substitutionally Al-doped w-CdSe (P6₃mc), Al_Cd at 2.78% site fraction of the Cd sublattice, 4.9×10²⁰ cm⁻³, periodic impurity array (q = 0), undoped r2SCAN+rVV10 latt. params., w/o SOC by LAK on r²SCAN geometries (remark: the same calculation in HSE06 missed its lab check) → calculated change in the band gap (undoped host with as many electrons in jellium) -0.003 eV, rise of the absorption edge (undoped host with as many electrons in jellium) 1.157 eV, optical effective mass (undoped host with as many electrons in jellium) 0.337 m_e, unscreened plasma energy (undoped host with as many electrons in jellium) 1.41 eV
polar orthorhombic HfO2 (space group 29) with cation-site Er at 6.25% and compensating O vacancies on 1.56% of the O sublattice, (001) epitaxial film, biaxial strain of -2%, alloy modelled by one Hf30Er2O63 SQS, spatially uniform switching by oxygen transit through the metal planes, via Pbcm by DFT-PBEsol (remark: the same calculation in r2SCAN+rVV10 missed its lab check; real films switch at far lower fields) → intrinsic coercive field from the path's steepest slope (forward) 21.5 MV/cm, intrinsic coercive field from the path's steepest slope (backward) 21.6 MV/cm